crystal; case; method; remark; Ga 1s binding energy shift in the initial-state approximation, relative to the Ga mean in the pristine film [eV]; initial-state chemical shift of the Ga 1s XPS binding energy from the same atom's defect-free value [eV]
InGaZnO4 (amorphous); "Ga atom (bonded to 4 O and 1 H; to 4 O without the defect; 1.95 Å from the defect) at interstitial H (charge -1; as H on metal; nearest metals In at 1.9 Å, Ga at 2.0 Å, Zn at 2.6 Å, Ga at 3.1 Å and Zn at 3.4 Å)"; r2SCAN meta-GGA; "not checked against measurements; a learned potential made the glass; usually not the lowest form at this charge; without the cell's charged background, about 0.2 eV higher per unit of positive charge; with the core hole its sign may differ"; -0.35; 0.12